| Compound | Symmetry | Case | Method | Remark | E_vac − E_CBM [eV] | experiment |
|---|---|---|---|---|---|---|
| ordered Ge0.5Si0.5O2 | Pmn2_1, No. 31 | (1 0 0)-oriented surface, 7.0 Å film | PBEsol | - | 5.9 | - |
| 2H-Si | - | (11-20)-oriented surface, 11.5 Å film, hydrogen-capped | PBEsol | - | 3.6 | - |
| Si3As3N | P6_3/m, No. 176 | (0001)-oriented surface, 9.6 Å film | HSE06@PBE | - | 3.9 | - |
| NaHS | P21/m | (010) surface, 9.0 Å film | LDA | - | 2.5 | - |
| ScInN2 | P3m1 | (11-20) surface, 7.1 Å film | HSE06 | - | 2.9 | - |
| NaLiSb2Se4 | Cm | (010) surface, 14.3 Å film | SCAN | - | 4.5 | - |
| baddeleyite-type NbNO | P2_1/c, No. 14 | (0 0 1)-oriented surface, 10.3 Å film | LDA | - | 5.4 | - |
| TlSe-type InTlS2 | - | (1 0 0)-oriented surface, 3.9 Å film | r2SCAN | - | 4.1 | - |
| SnBa2 | Pnma, No. 62 | (0 1 0)-oriented surface, 11.4 Å film | LDA | - | 2.5 | - |
| BiAgO2 | C2/m, No. 12 | (0 1 0)-oriented surface, 7.1 Å film | HSE06 | - | 2.8 | - |
| SnPbTe2 | P4/mmm, No. 123 | (1 1 0)-oriented surface, 12.7 Å film | LDA | - | 3.9 | - |
| HfZrO4 | Pmmn | (010) surface, 7.1 Å film | PBEsol | - | 2.4 | - |
| ordered WSe1.5S0.5 | Cm, No. 8 | free-standing 2D crystal, 2 layers | r2SCAN+D3(BJ) | doubtful | 3.8 | - |
| WMoTe4 | Pmmn | sheet, 2 layers | rev-vdW-DF2 | - | 4.0 | - |
| In2GaSb2Bi | Imm2, No. 44 | (0 1 0)-oriented surface, 9.2 Å film | PBEsol | - | 4.1 | - |
| ZnSiCl6 | - | free-standing 2D crystal | LDA | - | 3.9 | - |
| Bi2Te3 | R-3m | sheet, 1 layer | PBE+D3(BJ) | - | 4.3 | Bi2Te3 (R-3m): electron affinity 5.2 eV |
| Al2GaIn2P5 | Cm, No. 8 | (0 1 0)-oriented surface, 4.0 Å film | WC | - | 3.6 | - |
| HfSSe | P2/m, No. 10 | free-standing 2D crystal, 1 layer | PBE+D3(BJ) | - | 5.1 | - |
| ordered Ta0.5Nb0.5As | Imm2, No. 44 | (0 1 0)-oriented surface, 3.4 Å film | PBEsol | - | 4.9 | - |
| ordered In0.5Al0.5N | I-42d, No. 122 | (1 1 0)-oriented surface, 6.6 Å film | PBEsol | - | 4.3 | - |
| chalcopyrite SnZnP2 | - | (1 1 0)-oriented surface, 7.9 Å film | MS2 | - | 4.5 | SnZnP2 (chalcopyrite, I-42d): electron affinity 4.25 eV |
| BN | - | free-standing 2D crystal, under +1.6% of biaxial strain in its plane | PBEsol | - | 1.4 | - |
| BiNaS2 | Fdd2, No. 43 | (0 1 0)-oriented surface, 5.8 Å film | PBEsol | - | 4.0 | - |
| GaAs | - | (1 1 0)-oriented surface, 16.3 Å film | PBE+D3(BJ) | - | 4.1 | electron affinity 4.07 eV (single crystal, (110) face, photoelectric threshold minus gap) |
| t-ZrO2 | - | (1 0 0)-oriented surface, 5.4 Å film | HSE06 | - | 1.8 | ZrO2 (phase not stated): electron affinity 2.07 eV |
| Cd2MgSeTe2 | Cm, No. 8 | (0 1 0)-oriented surface, 9.0 Å film | PBE | - | 3.8 | - |
| wurtzite GaSb | - | (11-20)-oriented surface, 10.8 Å film | LDA | - | 4.1 | GaSb (zincblende, F-43m): electron affinity 4.03 eV (300 K) |
| SnPbO2 | P4/nmm, No. 129 | free-standing 2D crystal, 3 layers | HSE06@PBE | doubtful | 2.4 | - |
| MgSiO3 | C2/m | (100) surface, 18.8 Å film | PBEsol | - | 3.5 | - |
| InGaSe2 | - | sheet, under +2% of biaxial strain in its plane | HSE06@PBE | - | 4.1 | - |
| HgCdSSe | R3m, No. 160 | (11-20)-oriented surface, 6.4 Å film | PBEsol | - | 4.5 | - |